Calculated properties

* monoclinic Bi2ZnTiMoO9(001) surface (No. 5): HSE06, as a correction to r²SCAN+rVV10 E_vac − E_VBM (HSE06) 7.89 eV, EA (HSE06, most stable surface) 4.73 eV